DFT results

| formula | symmetry | case | functional | remark | net moment [μB per atom] |
|---|---|---|---|---|---|
| RuPt₄Ni₃ | I4/mmm | - | AM05 | - | 0.33 |
| Pd₆CoAl₂ | Fmmm | +1% biaxial strain in the (001) plane | DFT (PBEsol) | - | 0.24 |
| PdFe15 | Pm-3m | - | DFT (PBEsol) | - | 2.21 |
| BFN | P4/mmm | P4/mmm order with 33% unlike pairs | mBEEF | - | 0.48 |
| NiOF₃ | C2/m | -2.4% uniaxial strain along [010] | r²SCAN+rVV10 | doubtful | 0.40 |
| ZrTa₂VS₈ | P2/m | - | vdW-DF2 | - | 0.15 |
| HfZrMoTiO₈ | P222 | +1.6% uniaxial strain along [010] | hybrid DFT (HSE06) | - | 0.17 |
| Sr₂CuMnO₃Se | P4/nmm | - | vdW-DF-C09 | - | 0.50 |